Computed values

Within OFR2, InBN2 (space group P-3m1, #164) is found to have a mean density of states in a window of roughly ±0.2 eV centred on E_F of 0.223 states/eV per atom. Within PBEsol+DMFT, Fe9Ge (space group C2/m, #12) is found to have a theoretical energy gap of 0.00 eV. CrCs3O8 (space group I-42m, #121) was studied in PBEsol, where its formation enthalpy equals -1.25 eV atom⁻¹. Hg2Pb4S5Se (space group P3m1, #156) was studied in HSEsol, where its theoretical direct gap E_g,dir equals 1.022 eV.